{"formula": "cesium rubidium chloride CsRbCl2", "sg": "P4/mmm", "xc": "vdW-DF-cx", "volume [A^3/atom]": 31.0}
{"formula": "ZnGeN2", "sg": "P3m1", "case": "C substituting for N (next to 1 Ge and 3 Zn), 1 in 18", "xc": "SevenNet-l3i5+D3(BJ) (machine-learned potential)", "energy of substitution [eV]": 3.39}
{"formula": "barium strontium silicide BaSrSi4", "sg": "P-3m1", "case": "Ni atom occupying a Si lattice site (Ni_Si) (site 1 of 2), on 1 of 16 sublattice sites", "xc": "MACE-MPA-0 (machine-learned potential)", "energy of substitution [eV]": -0.75}
{"formula": "As1 B1 Ga1 P1", "sg": "R3m", "xc": "r2SCAN", "lattice parameter along the a axis [Å]": 3.604, "lattice parameter c [Å]": 18.10}
{"formula": "Pd2Ga9Pb intermetallic", "sg": "P1", "case": "two dopants in close proximity", "xc": "PBEsol", "shortest Pb–Pb distance [Å]": 3.297}
{"formula": "C1 Ge1 O6 Si1", "sg": "P2", "xc": "PBEsol", "highest zone-center phonon frequency of the computed cell [cm⁻¹]": 1251}
{"formula": "ScInN2", "sg": "I41/amd", "xc": "optB86b-vdW", "directional harmonic mean hole mass ⟨1/mh*⟩⁻¹ [m_e]": 0.533}
{"formula": "copper oxide Cu2O", "sg": "Pn-3m", "case": "(111) face, 7.3 Å thick", "xc": "AM05", "electron affinity (EA) [eV]": 4.23, "experiment": "Cu2O (cuprite, Pn-3m): electron affinity = 3.1 eV (300 K, approximate value)"}
{"formula": "L12 Ni3Fe", "sg": "Pm-3m", "xc": "WC", "electronic density of states near the Fermi level (within about 0.2 eV) [states/eV per atom]": 0.755, "average Fermi velocity [10⁵ m/s]": 3.227, "spin polarization near the Fermi level [%]": -59.33, "maximum local spin moment [μB]": 2.891, "experiment": "ordered moment = 3 μB (for Fe, ordered alloy, approximate value, neutron scattering)"}
{"formula": "zirconium hafnium oxide ZrHf3O8", "sg": "Cmmm", "case": "(100) face, 3.4 Å thick", "xc": "MACE-MPA-0 (machine-learned potential)", "surface energy [J/m²]": 1.60}
{"formula": "TaMo2ReS8", "sg": "Pmm2", "case": "neutral S vacancy (site 2 of 4), 24-atom cell, from the pure elements", "xc": "r2SCAN+rVV10", "defect formation enthalpy ΔHf [eV]": 3.37}
{"formula": "cobalt nickel oxide CoNiO3", "sg": "R3c", "xc": "PBE", "magnetic moment per atom [μB/atom]": 0.20}